First-principles data

| formula | system | theory | remark | BDE(0 K) [eV] |
|---|---|---|---|---|
| gas-phase CHFClBr fragmenting into CHClBr and atomic fluorine | - | PBE0-D3(BJ)//ωB97X-D3(BJ) | not checked against measurements | 4.47 |
| gas-phase RhH(PF3) fragmenting into Rh(PF3) and atomic hydrogen | - | CCSD(T)//ωB97X-D3(BJ) | not checked against measurements | 2.89 |
| gas-phase GaOCl fragmenting into GaO and atomic chlorine | - | PBE0-D3(BJ)//ωB97X-D3(BJ) | not checked against measurements | 3.63 |
| gas-phase dissociation ScMe2 → ScMe + CH3 | - | ωB97M-V//ωB97X-D3(BJ) | not checked against measurements; spin-contaminated | 2.53 |
| dissociation of gaseous W(CO)2(PH3) into W(CO)2 and PH3 | - | CCSD(T)//ωB97X-D3(BJ) | not checked against measurements; some of this molecule's thresholds have a large triples correction | 2.08 |
| gas-phase ZrClI fragmenting into ZrI and atomic chlorine | - | PBE0-D3(BJ)//ωB97X-D3(BJ) | not checked against measurements; a ground state's spin is unsure | 5.23 |
| gas-phase dissociation GeMeCl → GeMe + Cl | - | ωB97M-V//ωB97X-D3(BJ) | not checked against measurements | 4.17 |
| the gas-phase dissociation Mo(NtBu)H2 → MoH2 + NtBu | - | CCSD(T)//ωB97X-D3(BJ) | not checked against measurements; some of this molecule's thresholds have a large triples correction | 4.75 |
| gas-phase dissociation SeCl(NHMe) → Se(NHMe) + Cl | - | B2GP-PLYP-D3(BJ)//ωB97X-D3(BJ) | not checked against measurements | 2.49 |
| dissociation of gaseous AlCl(SH) into AlCl and SH | - | B2GP-PLYP-D3(BJ)//ωB97X-D3(BJ) | not checked against measurements | 2.01 |
| the gas-phase dissociation YH(OEt)2 → Y(OEt)2 + H | - | ωB97M-V//ωB97X-D3(BJ) | not checked against measurements | 3.03 |
| gas-phase dissociation 1-C4H8 → allyl + CH3 | parent molecule: 1-butene, allyl: allyl radical | CCSD(T)//ωB97X-D3(BJ) | not checked against measurements | 3.16 |